Formula; Space group; Case; Method; Remark; Result
(2×1) Si(100) with one chlorine atom chemisorbed on each atom of the surface dimers; -; etch step (*Si)2(*SiCl)Si• + Cl2(g) → (*Si)2(*SiCl)SiCl + Cl(g) (the dangling bond taking Cl from Cl2), simulation box with 1.18 nm² in-plane area; HSE06-D3(BJ)//r2SCAN+rVV10; "this method missed its lab check on barriers; a higher saddle may lie on the way; a state is metallic, and so sensitive to the k-mesh; its electronic state is in doubt; semilocal DFT tends to lower or remove radicals' barriers; the by-product is still bonded"; "reverse barrier from the adsorbed products 2.44 eV; overall energy barrier (largest increase from any state to a subsequent one, including desorption) 0.81 eV"
silicon substituting for hafnium near the interface of amorphous HfO₂ on amorphous SiO₂; -; site in the amorphous HfO₂ film, 0.3 Å off interface 2, CN = 7 (O); HISS; "one site in one model; shallow levels aren't counted"; "thermodynamically stable charge state with EF at the valence band maximum of amorphous HfO₂ 2 e; thermodynamically stable charge state for EF at the a-HfO₂ CBM -2 e"
equilibrium [Ru(H₂O)₆]²⁺ + C₁₀H₁₂N₂O₈⁴⁻ ⇌ [Ru(C₁₀H₁₂N₂O₈)(H₂O)]²⁻ + 5 H₂O in aqueous solution; -; ligand, in any protonation state: ethylenediaminetetraacetate; PBE0-D3(BJ)/SMD//B3LYP-D4 with no outer waters; "the same calculation in ωB97M-V/SMD missed its lab check; the method's mean absolute error on like measurements is 10.0 log units"; log K for binding at 25 °C 56.5
amorphous phase of In-Ga-Zn-O with 3:2:1 cation stoichiometry; -; "Ga atom (neighbours O at 1.82, 1.88 and 1.94 Å; H at 1.52 Å; nearest metal Zn at 2.77 Å; 1.52 Å from the defect) at an O vacancy holding one H (charge -1; as H on metal; the missing O was bonded to 1 In, 1 Ga and 1 Zn; nearest metals In at 1.7 Å, Ga at 1.8 Å, Ga at 2.7 Å, Ga at 3.1 Å and In at 3.7 Å)"; r2SCAN; "not checked against measurements; a learned potential made the glass; metals trap two of the electrons, and in HSE06 such forms are almost never as stable as charge +1; includes a lasting rearrangement of the glass; without the cell's charged background, about 0.2 eV higher per unit of positive charge; with the core hole its sign may differ"; "initial-state contribution to the Ga 1s binding energy shift from the average over Ga atoms in the defect-free film 0.12 eV; change in the atom's initial-state Ga 1s binding energy on introducing the defect 0.49 eV"
h-BN; P6₃/mmc; C_B-C_B complex, at the measured lattice, charge +1, spin 1/2, about C2v symmetry, nucleus: B with 3 N at 1.43 to 1.47 Å, 2.51 Å from the atom with the most spin, mean of 2 alike; HSE06; -; "boron-11 quadrupole coupling constant (QCC) 3.50 MHz; nuclear quadrupole coupling asymmetry η 0.28; Voronoi atomic spin population ρ 0.019 electrons; local p-channel spin population (PAW-sphere projection) 0.009 electrons"
CdTe (F-43m) with N replacing 3.12% of the Te atoms (4.5×10²⁰ cm⁻³); -; neutral dopants in a periodic supercell, lattice constants fixed at the undoped r2SCAN+rVV10 values, without SOC; LAK on r2SCAN geometries; not checked against measurements; "shift of the valence band maximum on doping, referenced to the host atomic cores 0.007 eV; remaining spectral weight at the top of the valence band 95 %; projection of the VBM state onto N 2.3 %; doping-induced conduction band edge shift (aligned at the host cores) -0.232 eV; fraction of spectral weight preserved at the conduction band edge 84 %; N contribution to the conduction band minimum 2.9 %"
substitutional gold on an zirconium site in a-ZrB₂; -; averaged over sites; RPBE on r2SCAN geometries; "not checked against measurements; a learned potential made the glass; some hops end in hardly any well; only 2 sites gave a value; sites were chosen for an easy hop of the host's atom"; barrier to jump into a neighbouring Zr vacancy 0.63 eV
transition state of the gas-phase abstraction Sc(N(CH3)2)3 + H → Sc(CH3NCH2)(N(CH3)2)2 + H2; -; on the S = 1/2 spin surface; ωB97X-D3(BJ); -; "imaginary frequency magnitude 592 cm⁻¹; d(Sc–H) of the additional bond between the reactants 2.00 angstrom; Mayer bond order (MBO) of the additional Sc–H bond linking the reactants 0.53; q_Hirshfeld (first reactant fragment) 0.14 e; integrated spin density on the atoms of reactant 1 0.86"
indium zinc oxide (amorphous, 2 In per 1 Zn); -; "In atom (with a share of the trapped electrons; neighbours O at 2.05, 2.08 and 2.14 Å; nearest metal In at 2.78 Å; 5.04 Å from the defect) at interstitial H (charge -1; as a hydroxyl; nearest metals Zn at 2.4 Å, In at 2.5 Å, Zn at 2.8 Å, Zn at 2.8 Å and Zn at 2.9 Å)"; LAK on r2SCAN geometries; "such values missed their lab check, which had only other elements; a learned potential made the glass; it may ionize in a larger cell; metals trap two of the electrons, and in HSE06 such forms are almost never as stable as charge +1; includes a lasting rearrangement of the glass"; "indium-115 quadrupolar coupling C_Q -197 MHz; asymmetry parameter of the nuclear quadrupole interaction 0.86"
indium zinc oxide (amorphous, 1 In per 1 Zn); -; "O atom (bonded to 3 In and 1 Zn; 2.79 Å from the defect) at an O vacancy holding one H (charge +1; as H on metal; the missing O was bonded to 3 In; nearest metals In at 1.9 Å, In at 2.3 Å, In at 2.6 Å, Zn at 3.3 Å and Zn at 3.3 Å)"; HSE06 on r2SCAN geometries; "such values missed their lab check; a learned potential made the glass; includes a lasting rearrangement of the glass"; NQCC C_Q for ¹⁷O -2.11 MHz
CH₃C(CH₂)NC(CH₂)NCH(CH₂)CH₂* → CH₂CH(CH₂)NC(CH₂)NC(CH₂)CH₂* + H* on the Ni/Si-terminated NiSi(010) surface (lattice parameters b < a < c); -; -; r2SCAN+rVV10//rev-vdW-DF2; not checked against measurements; ΔrE for separately adsorbed species -0.32 eV
single H-for-Mo substitution 4.6 Å deep in the Si-terminated (10-11) slab of hexagonal MoSi₂; -; H at the vacancy edge, cost of creating the vacancy included; rev-vdW-DF2; this method missed its lab check on pure metals; defect formation energy of substitutional H at Mo site, referenced to gaseous ½ H₂ and elemental solid Mo 3.44 eV